Calculated properties

H adatom on the Ru(0001) surface with an initial H areal density of 10.1 nm⁻², 1.59 nm² cell | rev-vdW-DF2 (remark: this method missed its lab check on clean surfaces; the search may have missed a lower arrangement of the layer) | formation energy referenced to gas-phase H₂ -0.54 eV
gaseous Zr(NMe2)(OH)2, name: (dimethylamido)dihydroxozirconium | ωB97X-D3(BJ) | d(Zr–N) 2.027 Å | centre-to-ligand Zr–O distance 1.946 Å | bond angle ∠(N–Zr–O) 115 degrees | ∠O–Zr–O 130 degrees
a regular Si-Si bond near the interface of Si4O5N2 on Si(001), 1.0 Å into the Si from interface 1, at a site bonded to 1 O + 3 Si | hybrid DFT (HSE06) (remark: one site in one model) | net spin magnetic moment in charge state +2 0.00 μB | shortest Si-Si distance across the vacancy in charge state +2 4.21 Å
amorphous SiBCN with 8 at.% H (Si₂₈B₂₄N₅₄C₈H₁₀ model), reaction Si-N + HF → Si-F + H-N of one molecule with one Si-N bond, at one 1.83 Å bond picked for a low product, with the attacked Si bonded to 3 N and 1 C, and the leaving N to 1 B and 2 Si at angles of 97° and 127° to the bond | r²SCAN+rVV10 (remark: barely checked against measurements; the glass is a bond-switching model; this glass's gap and easiest reactions may be those of defects; probably about 0.2 eV too low, to judge by coupled cluster on molecules) | reaction barrier measured from the free molecule and the empty glass 0.07 eV | activation energy relative to the molecule's lowest-energy state next to the bond 0.44 eV
gaseous POBr3⁻, doublet, anion of: tribromooxophosphorus | ωB97X-D3(BJ) | minimum Hirshfeld spin population on any Br atom 0.19 | maximum Hirshfeld spin population on a single Br atom 0.28
the gas-phase abstraction Ir(acac)(CO)2 + Cl → Ir(CH3C(O)CHC(CH2)O)(CO)2 + HCl, acac: acetylacetonate | PBE0-D3(BJ)//ωB97X-D3(BJ) (remark: the same calculation in ωB97M-V missed its lab check on activation energies) | activation enthalpy ΔH‡ at 298 K for the doublet pathway from isolated reactants -31.2 kJ mol⁻¹
H₂* dissociation to 2 H* on acac/Ir(111) at 3.1 acac/nm², 1.61 nm² cell, acac: acetylacetonate | r²SCAN+rVV10//rev-vdW-DF2 (remark: the same calculation in rev-vdW-DF2 missed its lab check on clean surfaces' barriers; an adsorbed state may be short-lived; only a state on top of the layer, and a chemisorbed one may have been missed; it may split as it lands; the layer has a lower arrangement that the search missed; the search may have missed a lower arrangement of the layer; no saddle, as the path falls straight to the products; the top lies below the separated reactants or products) | top of the proposed energy profile, referenced to the adsorbed reactant -0.28 eV
a-In-Zn-O (cation ratio In:Zn = 1:3), Zn atom (bonded to 4 O; 2.49 Å from the defect) at interstitial H (charge +1; as a hydroxyl; nearest metals Zn at 2.3 Å, Zn at 2.3 Å, Zn at 2.5 Å, Zn at 2.5 Å and In at 2.6 Å) | DFT (r2SCAN) (remark: such values missed their lab check; a learned potential made the glass) | ⁶⁷Zn quadrupolar coupling constant C_Q -13.8 MHz | η (EFG) 0.35